r²SCAN ΔSCF on r²SCAN+rVV10 geometries run on dried amorphous SiO2, with strained, exposed Si and 1.4 free OH per nm², O atom (bonded to C, and to Si of the surface) of intact adsorbed butanal, coverage 0.69 per nm² (remark: not checked against measurements; one small patch, and a learned potential made the glass; the surface is metastable, as it has a lower form; at best metastable, as a reacted form is lower) finished: initial-state part of the O 1s shift (relative to O bonded to C in gaseous butanal) = 3.55 eV
r²SCAN ΔSCF on r²SCAN+rVV10 geometries run on Al2O3(0001) (α phase, clean surface), O atom (in C2F3O2; bonded to C; accepting an H bond from O) of reacted CF3COOH (split into C2F3O2 (on Al) and H (on O)), adsorbate coverage of 0.73 per nm² (remark: its lab check passed, but had no case like this; other products may be lower) finished: O 1s BE shift from the substrate line (initial-state part only) = 1.43 eV
r²SCAN ΔSCF on r²SCAN+rVV10 geometries run on clean amorphous InGaZnO4, O atom (bonded to O, In and Zn of the surface) of adsorbed atomic O, adsorbate coverage of 0.86 per nm² (remark: not checked against measurements; one small patch, and a learned potential made the glass; a bond of the surface opens) finished: ΔBE_initial(O 1s) vs. O bonded to 2 H in H2O(g) = 2.42 eV